{"compound": "ordered YAs0.125P0.375Sb0.5", "space_group": "I4/mmm, #139", "method": "r2SCAN meta-GGA", "cell length a [angstrom]": 8.455, "lattice parameter c [angstrom]": 11.97, "mass density [g/cm³]": 5.300, "mean nearest-neighbour distance [angstrom]": 2.980}
{"compound": "Tl2AgSb", "space_group": "Amm2, #38", "system": "at 0.5 GPa", "method": "r2SCAN meta-GGA", "V/N [Å³ per atom]": 28.7}